Simulation summary

Q: What does TM give for K2CaZnSTe2 (Cm) (remark: doubtful: it includes the strain energy of another functional's geometry)?
A: The formation enthalpy is -1.12 eV/atom.

Q: What does r2SCAN give for monoclinic hafnium titanium sulfide (HfTiS6) (Pm) (remark: doubtful: it includes the strain energy of another functional's geometry)?
A: The formation enthalpy is -1.27 eV/atom.

Q: What does PBEsol give for orthorhombic C2NbSi2Ti3 (Pmm2)?
A: The formation enthalpy is -0.33 eV/atom.

Task: estimate the OFR2 result for chalcopyrite cadmium germanium phosphide.
Answer: formation enthalpy -0.13 eV/atom
In the lab, it shows a formation enthalpy of -97.2 kJ/mol.

Task: estimate the MACE-MPA-0 (machine-learned potential) result for La2Co2GeSi (P4mm).
Answer: formation enthalpy -0.65 eV/atom

Task: estimate the MACE-MPA-0 (machine-learned potential) result for tetragonal titanium niobium carbide (Ti4NbC4) (I4/m).
Answer: formation enthalpy -0.80 eV/atom

Q: What does PBEsol give for CoNi2 (I4/mmm)?
A: The formation enthalpy is -0.01 eV/atom.

Task: estimate the PBEsol result for tetragonal Hf2ZrTa3Cu2 intermetallic (I4mm) (remark: doubtful: it relaxed to a cell whose proportions differ from the given one's by over 8%).
Answer: formation enthalpy 0.11 eV/atom